First-principles data

monoclinic Sc3CoGa3 (20-1) surface (C2/m); r2SCAN (remark: on (20−1), O next to Sc, H to Co and Sc); dissociation barrier of adsorbed H2O (r2SCAN): 0.31 eV; H2O dissociated-state energy with the fragments next to each other (r2SCAN meta-GGA): -1.96 eV; H2O dissociation TS energy (r2SCAN): -0.669 eV
Zr2InN (P63/mmc), (0001) surface; r2SCAN (remark: on the Zr side of (0001), nearest to Zr); dissociation barrier of adsorbed H2O (r2SCAN): 0.07 eV; H2O dissociation TS energy (r2SCAN): -0.726 eV
NbW4 (R-3m), (11-20) surface; r2SCAN (remark: on (11−20), O next to Nb and W, H to W); dissociation barrier of adsorbed H2O (r2SCAN): 0.46 eV; H2O dissociation TS energy (r2SCAN): -0.371 eV; H2O dissociated-state energy with the fragments next to each other (r2SCAN meta-GGA): -2.34 eV